Ni2ZrSi2 in I4/mmm, substitutional Fe impurity at the Ni site (Fe_Ni), 1 of 10 replaced / DFT-LDA / average DOS within approximately ±0.4 eV of the Fermi level 0.613 states/eV per atom